- orthorhombic MnAs in Pnma, #62, (100) surface, 5.4 Å film: PBEsol magnetic moment 1.4 Bohr magnetons per atom
- 2H-WSSe, two-dimensional crystal, 2 layers: HSE06@PBE (remark: doubtful) ionisation energy 5.9 eV